Crystal, System, Functional, Remark, ¹⁷O QCC (C_Q) [MHz], Quadrupole asymmetry parameter η
amorphous InGaZnO4 of low density (5.24 g/cm³), "O atom (bonded to 2 In and 1 Ga; 2.87 Å from the defect) at an O vacancy (charge 0; the missing O was bonded to 2 In and 1 Zn; nearest metals In at 1.8 Å, Zn at 2.1 Å, In at 2.5 Å, Ga at 3.1 Å and Ga at 3.6 Å)", r²SCAN, such values missed their lab check; a learned potential made the glass, 5.72, 0.43